{"compound": "ScCuAl2", "space_group": "Cmcm", "method": "DFT (r2SCAN)", "unscreened free-electron (Drude) plasma energy [eV]": 3.31, "minimum Drude plasma frequency over polarization directions [eV]": 2.85, "position of the lowest plasmon resonance [eV]": 15.07, "−Re(ε)/Im(ε) at a wavelength of 633 nm": 0.04, "solar absorptance αs (opaque) [%]": 42, "T_lum (film thickness 10 nm) [%]": 20}
{"compound": "LaScRu", "space_group": "P4/nmm, tetragonal", "method": "DFT (r2SCAN)", "450 nm reflectance [%]": 50, "550 nm reflectance [%]": 52, "633 nm reflectance [%]": 54, "650 nm reflectance [%]": 54}